DFT results

According to r2SCAN+rVV10, a Cl atom (bonded to 3 Pd of the surface) of reacted HCl (split into Cl (on Pd) and H (on Pd)) on Pd(111) (clean surface) (coverage 0.95 per nm²) (remark: other products may be lower) has a shortest bond length Cl-Pd (to the surface) of 2.39 Å, a longest bond length Cl-Pd (to the surface) of 2.51 Å and a height above the adsorbate-free surface's top heavy atom of 1.8 Å.